Calculated properties

Compound; Symmetry; Method; Remark; ω_max(Γ) [cm-1]
Hf1 N2 W1; P-6m2, hexagonal; DFT (PBE); without LO-TO splitting; 566